At the GGA-PBE level, SiGeO4 (space group Cmmm) (remark: doubtful: it includes the strain energy of another functional's geometry) shows a formation enthalpy of -2.03 eV atom⁻¹. According to GGA-PBE, Sn3GeO8 (space group Immm) (+1.5% uniaxial strain along [010]) has a computed E_g (direct) of 0.627 eV.